First-principles data

Q: What does r²SCAN give for the (116) surface of LaGa2Al2 [I4/mmm]?
A: The workfunction is 3.87 eV.

Q: What does r²SCAN give for the (103) YCu2Ge2 surface [I4/mmm]?
A: The workfunction is 4.13 eV.

Q: What does r²SCAN give for the (112) Y2Si surface [I4/mmm]?
A: The workfunction is 3.54 eV.

Task: estimate the r²SCAN result for the (116) MnNi2 surface [I41/amd].
Answer: workfunction 4.57 eV

Task: estimate the r²SCAN result for the (11-24) surface of MnFeGa [P63/mmc].
Answer: workfunction 4.29 eV

Task: estimate the r²SCAN result for the (201) Er2MgGa2 surface [P4/mbm].
Answer: workfunction 3.85 eV

Q: What does r²SCAN give for the (110) Heusler Cu2HfAl surface [Fm-3m]?
A: The workfunction is 4.51 eV.

Q: What does r²SCAN give for the (132) Y2Zn5Si surface [Cmcm]?
A: The workfunction is 3.93 eV.